Calculated properties

compound & symmetry & case & functional & remark & result \\
\hline
monoclinic Mn$_3$Pd$_5$ & P2/m, monoclinic & - & vdW-DF2 & - & total magnetic moment per atom 0.00 μ_B/atom \\
tetragonal Au$_2$SnSb & P4/mmm, tetragonal & +1.6% [110] uniaxial strain & PET-MAD-S 1.6 (machine-learned potential) & - & E(ε) − E(0) 1.896 meV per atom; stress along the uniaxial loading direction (positive for tension) 1.648 GPa \\
orthorhombic Y$_2$Pt$_{10}$Al$_3$Ga & Amm2, orthorhombic & - & PBEsol & - & heat of formation -1.02 eV/atom \\
monoclinic Zr$_2$Ir$_2$Al$_3$Ga & Cm, monoclinic & - & mBEEF & - & near-Fermi-level density of states (DOS, window half-width ≈ 0.2 eV) 0.460 states/eV per atom \\
Co2Cu5 & R-3m & - & PET-OMat-S (machine-learned potential) & without LO-TO splitting & highest-frequency Γ mode without LO–TO splitting 294 cm^-1 \\
cubic LaMn$_3$O$_4$ & Pm$\bar{3}$n, cubic & - & SevenNet-0 (machine-learned potential) & - & compression modulus 83 GPa \\
tetragonal Co$_4$Ni$_4$N & I4/mmm, tetragonal & +2.4% [001] uniaxial strain & PBEsol & - & near-Fermi-level density of states (DOS, window half-width ≈ 0.2 eV) 1.380 states/eV per atom; electron spin polarization in an energy window around E$_F$ -60.29 %; max. atomic spin moment m$_s$ 1.254 μ_B; E(ε) − E(0) 4.417 meV per atom; stress along the uniaxial loading direction (positive for tension) 6.066 GPa \\
orthorhombic Cl & Cmce, orthorhombic & - & GLLB-SC & doubtful & m$_h$* (harmonic average over directions) 4.341 mₑ \\
C6Al2Cl10N2Te4 & P-1 & - & rVV10 & - & mean atomic volume 24.6 Å³/atom \\
LiPtPd2 & P4/mmm & on the lattice of MgPtPd2 & r2SCAN & - & elastic stiffness coefficient c$_{13}$ 93.48 GPa; elastic stiffness coefficient c$_{33}$ 156.3 GPa; elastic stiffness coefficient c$_{44}$ 63.50 GPa; ν$_{VRH}$ 0.319; polycrystalline longitudinal sound velocity 3.835 km s⁻¹; transverse wave speed c$_T$ in a polycrystalline solid 1.977 km s⁻¹ \\
monoclinic C$_9$H$_9$ClO$_3$ & P2$_1$, monoclinic & under 1.5 GPa pressure & rVV10 & without LO-TO splitting & highest-frequency Γ mode without LO–TO splitting 3162 cm^-1 \\
monoclinic Cs$_2$Ca$_2$H$_2$Cl$_3$F & C2/m, monoclinic & - & HSE06 & - & calculated E$_{gap}$ 4.78 eV \\